Task: estimate the HSE result for an O vacancy holding one H in amorphous InGaZnO4 of low density (4.75 g/cm³) (mean over 3 sites with 2 In + 1 Zn around the site) (remark: a learned potential made the glass; not checked against measurements; the RPA puts such levels lower in energy; some of its traps are shallow in r2SCAN, and may ionise in a larger cell).
Answer: (+1/-1) thermodynamic transition level below the conduction band edge -0.24 eV and energy separation EC − ET for the +1/-1 transition, each charge state having made any downhill hop -0.44 eV